KCaScCl₆ (P3̄1c, no. 163) | r2SCAN+rVV10 | mean Bader basin volume V_Bader of K: 21.6 Å³ | mean Bader basin volume V_Bader of Ca: 13.1 Å³ | mean Bader basin volume V_Bader of Sc: 9.6 Å³ | mean Bader basin volume V_Bader of Cl: 35.1 Å³
N₂TeSe₂ (C2/m, no. 12) | r2SCAN+rVV10 | mean Bader basin volume V_Bader of N: 18.9 Å³ | mean Bader basin volume V_Bader of Te: 22.0 Å³ | mean Bader basin volume V_Bader of Se: 33.7 Å³
RbAcF₄ (P4/mmm, no. 123) | DFT (r2SCAN) | mean Bader basin volume V_Bader of Rb: 24.9 Å³ | mean Bader basin volume V_Bader of Ac: 21.6 Å³ | mean Bader basin volume V_Bader of F: 16.4 Å³
Nb₁₀Ge₆B (P3̄1m, no. 162) | DFT (r2SCAN) | mean Bader basin volume V_Bader of Nb: 14.9 Å³ | mean Bader basin volume V_Bader of Ge: 18.6 Å³ | mean Bader basin volume V_Bader of B: 12.2 Å³